Calculated properties

crystal, space group, method, result
Y2Pt3GaGe4, P-4m2, DFT (r2SCAN), unscreened plasma energy of free electrons 4.13 eV; least unscreened plasma energy over polarisations 2.25 eV; lowest plasmon 16.07 eV; sunlight absorbed by an opaque piece 45 %; daylight through a 10 nm film 25 %; width of hyperbolic range 0.00 eV
SrCa2Ga2Al2, R-3m, DFT (r2SCAN), quadrupole coupling size (Ca) 2.28 MHz; highest NQR line (Ca) 0.489 MHz; field gradient Vzz (Ga) 2.83 ×10²¹ V/m²; field gradient's asymmetry (Ga) 0.00; quadrupole coupling size (Ga) 11.7 MHz; highest NQR line (Ga) 5.85 MHz